Calculated properties

Crystal	Case	Functional	Remark	Log10 of the rate constant of the reaction from the adsorbed state in s⁻¹ (250 °C)
amorphous SiO2 with 4.1×10¹⁴ OH/cm²	reaction [C6H4N3]* + Hf(NMe2)4 → NMe2* + [C6H4N3]Hf(NMe2)3 (Hf(NMe2)4 = tetrakis(dimethylamido)hafnium) at a full inhibitor layer of benzotriazole (bound by benzotriazole + OH* → C6H4N3* + H2O; 2.1 per nm²), cell footprint 1.45 nm², gas pressure set to 10 Pa	transition-state theory on HSE06-D3(BJ)//r²SCAN+rVV10	not checked against measurements; an unconfirmed saddle; one patch of a glass that a learned potential made; the slab has a lower form; with estimated vibrations	0.8
amorphous Al2O3 with 7.2 OH per nm²	reaction GeCl4 → GeCl3* + Cl*, 1.11 nm² cell, gas at 10 Pa	transition-state theory on ωB97M-V//r²SCAN+rVV10	r2SCAN+rVV10 missed its lab check on sticking probabilities; a lower path may exist; includes a surface proton's move; one patch of a glass that a learned potential made; the saddle may be that of another motion; the slab has a lower form; with estimated vibrations	4.0
a-Si3N4 with 4.3 NH2/nm² and 4.3 NH/nm²	reaction RuO4 → RuO4* (in which the surface's Si-N bond parts) at a full inhibitor layer of acetylacetone (enol) (bound by Hacac + NH2* → C5H7O2* + NH3; 3.4 per nm²), cell footprint 1.16 nm², gas pressure set to 10 Pa	transition-state theory on optB88-vdW//r²SCAN+rVV10	not checked against measurements; from a constrained structure, not a true saddle; its edge-sharing tetrahedra may be unusually reactive; one patch of a glass that a learned potential made; the slab has a lower form; with estimated vibrations	-16.8
bare Ru(0001) surface	reaction HexSH → C6H13S* + H* (by C-H scission; HexSH = hexanethiol), cell footprint 1.01 nm², gas pressure set to 10 Pa	transition-state theory on rev-vdW-DF2//r²SCAN+rVV10	this method missed its lab check on sticking probabilities; a lower path may exist; with estimated vibrations	6.7
bare W(110) surface	reaction [C2H5O]* + Hf(NMe2)4 → NMe2* + [C2H5O]Hf(NMe2)3 (Hf(NMe2)4 = tetrakis(dimethylamido)hafnium) at a full inhibitor layer of ethanol (bound by EtOH → C2H5O* + ½ H2; 6.7 per nm²), less one molecule per cell,, cell footprint 1.48 nm², gas pressure set to 10 Pa	transition-state theory on rev-vdW-DF2//r²SCAN+rVV10	not checked against measurements; from a constrained structure, not a true saddle; its electronic state is in doubt; the reference layer relaxed to a lower form; with estimated vibrations	-25.8
amorphous HfO2 with 6.7×10¹⁴ OH/cm²	reaction C3H9Si* + H2 → C3H10Si + H* at a full inhibitor layer of (dimethylamino)trimethylsilane (bound by SiMe3(NMe2) + H* → SiC3H9* + C2H7N; 2.5 per nm²), cell footprint 1.19 nm², gas pressure set to 10 Pa	transition-state theory on HSE06-D3(BJ)//r²SCAN+rVV10	r2SCAN+rVV10 missed its lab check on layers' densities and losses; one patch of a glass that a learned potential made; with estimated vibrations	-12.8